Computed values

formula & space group & system & method & result \\
\hline
Nb4Si (niobium silicide) & R32 & spin polarisation off & r2SCAN & formation energy -0.35 eV per atom \\
Mn2Fe5GaN8 (manganese iron gallium nitride) & Cmm2 & (101)-oriented surface & r2SCAN & surface energy 1.44 J/m² \\
LiAl(CO3)2·10H2O & P-1 & - & r²SCAN+rVV10 & density 1.85 g/cm³; cohesive energy 4.15 eV/atom \\
Au2O3Se3S & P1 & - & r²SCAN+rVV10 & density 6.71 g/cm³; energy above competing phases -13 meV/atom; cohesive energy 3.61 eV/atom \\
CeFe2BeB5 (cerium iron beryllium boride) & Imm2 & (112)-oriented surface & r2SCAN & surface energy 1.98 J/m² \\
RhRu2O6 (rhodium ruthenium oxide) & C2/m & - & r2SCAN & largest atomic moment 0.67 μB; size of the spin polarisation at Fermi level 7 %; lead of parallel spins over the best other order -13 meV per magnetic atom \\
Ga2TeF4 & P2_1/m & - & r²SCAN+rVV10 & formation energy -2.25 eV per atom \\
La2CuFeO6 (lanthanum copper iron oxide) & P2_1/c & - & HSE06 & calculated band gap 1.47 eV \\
Pd5TlGe (palladium thallium germanide) & P4/mmm & - & r2SCAN & volume 16.4 Å³ per atom \\
NaMn3V4O12 (sodium manganese vanadium oxide) & Im-3 & - & r²SCAN+U & formation energy -2.33 eV per atom \\
Al7C (aluminum carbide) & R-3 & - & r2SCAN & calculated band gap 0.00 eV \\
Li2B3O4N & Cmc2_1 & - & r2SCAN & volume 6.9 Å³ per atom \\